Computed values

According to DFT-PBEsol, N incorporated on the C sublattice in Nb2SC MAX phase (1 out of 8) has a density of states within about 0.4 eV of the Fermi level of 0.467 states/eV per atom.